formula	space group	case	functional	calculated smallest direct gap [eV]
NaAlSe2 (sodium aluminum selenide)	I-42d, No. 122	in the AgAlSe2 lattice	GW (G0W0 from HSE06)	5.226